- In-Ga-O in the amorphous phase (In:Ga at. ratio 1:1), O atom (of a hydroxyl; neighbours Ga at 1.87 Å (which has 4 O), Ga at 1.88 Å (4 O); H at 1.014 Å; 1.01 Å from the defect) at interstitial H (charge +1; as a hydroxyl; nearest metals Ga at 2.3 Å, Ga at 2.4 Å, Ga at 2.7 Å, Ga at 2.8 Å and In at 2.9 Å): LAK with a full core hole on r²SCAN geometries (remark: such values missed their lab check; a learned potential made the glass) defect-induced shift of the same atom's O K-edge onset 2.60 eV, centre-of-gravity shift of the O K-edge absorption spectrum with respect to the same atom in the defect-free cell 1.35 eV
- bare Ta(110) substrate, ordered monolayer of the phosphonic acid C2H7O3P (R-PO(OH)2 → RPO3H* + ½ H2, R = ethyl), 5.21 molecules per square nanometre, with 2 in the computational cell: rev-vdW-DF2 (remark: not checked against measurements) monolayer formation energy per molecule from the uncoated substrate and the vapor (negative values favorable) -3.02 eV, reaction energy per unit area relative to the uncoated surface and gas-phase molecules (negative = favorable) -15.7 eV/nm², bare-substrate work function 5.02 eV
- amorphous In-Ga-Zn-O (In:Ga:Zn = 1:1:2), O atom (neighbours Ga at 1.91 Å (which has 4 O), Ga at 1.98 Å (4 O), In at 2.19 Å (5 O), In at 2.26 Å (6 O); 2.0 Å from the defect) at an O vacancy (charge +2; the missing O was bonded to 1 In and 2 Ga; nearest metals Ga at 1.8 Å, In at 2.4 Å, Ga at 2.7 Å, Ga at 3.2 Å and In at 3.6 Å), broadened by 1 eV, energy scale aligned to the experimental peak of ZnO: LAK with a full core hole on r²SCAN geometries (remark: such values missed their lab check; a learned potential made the glass) onset energy of the oxygen K-edge NEXAFS spectrum at the 0.25 Mb level 532.50 eV, O K-edge XAS centroid (528–548 eV) 538.57 eV, O K-edge XAS peak position (1st of 3 peaks) 534.1 eV, O K-edge NEXAFS peak energy (2nd peak out of 3) 537.9 eV, energy of the 3rd of 3 peaks in the O K-edge XAS spectrum 546.3 eV
- monoclinic HfO₂ (P2₁/c), Ba_Hf–Cuᵢ center, charge 0, spin 1/2, about C1 symmetry, nucleus: Cu with 4 O at 1.90 to 1.93 Å and 2 Hf at 2.55 to 2.56 Å, part of the defect and with the most spin: DFT-HSE06 (remark: not checked against measurements) CQ(⁶³Cu) 16.8 MHz, nuclear quadrupole coupling asymmetry η 0.71
- α-Al₂O₃ (R-3c), Ca_Al–Ga_Al center, charge -1, atom: Ga with 6 O at 1.88 to 2.12 Å, part of the defect: HSE06 ΔSCF on r²SCAN geometries (remark: such values missed their lab check, which had only other elements) ΔEB(Ga 2p) relative to Ga_Al (q = 0) -0.46 eV
- γ-InSe:Sn (R3m) with 2% of In replaced by Sn (3.4 × 10^20 cm^-3), bulk layered crystal, periodic array of neutral dopants, site beside 3 Se and 1 In (in its layer's upper half, along z), at the undoped r2SCAN+rVV10 lattice, site symmetry m, no spin-orbit coupling: TASK on r²SCAN+rVV10 geometries (remark: not checked against measurements; another form is close in energy, and other methods may prefer it) magnetic moment per dopant atom 1 μ_B, Sn magnetic moment 0.12 μ_B, magnetic moment on the ligands of Sn 0.31 μ_B
- wurtzite AlN (P63mc), S on N's site next to Zn on Al's site, charge +1, spin 1/2, about Cs symmetry, nucleus: N with 3 Al at 1.85 to 1.89 Å and 1 Zn at 1.91 Å, 3.36 Å from the atom with the most spin, mean of 2 alike: DFT-HSE06 ¹⁴N A-tensor eigenvalue of smallest magnitude -1.69 MHz, intermediate-magnitude principal value of the ¹⁴N hyperfine tensor -1.74 MHz, principal ¹⁴N hyperfine coupling constant of largest magnitude 6.73 MHz, core contribution to A_iso(¹⁴N) -2.71 MHz
- InGaZnO₄ quenched into the amorphous state at 3 K ps⁻¹, O atom (bonded to 1 Ga and 2 Zn; 3.71 Å from the defect) at interstitial H (charge +1; as a hydroxyl; nearest metals Ga at 2.5 Å, In at 2.7 Å, Ga at 2.9 Å, In at 3.1 Å and Zn at 3.1 Å): LAK on r²SCAN geometries (remark: such values missed their lab check; a learned potential made the glass) electric quadrupole coupling constant C_Q of the O-17 nucleus 3.08 MHz